crystal	system	functional	remark	enthalpy of solution at saturation [eV]	volume change ΔV [Å³ per solute atom]
L12 Sc3In	Si at infinite dilution	r²SCAN	it replaces In	0.78	-11.5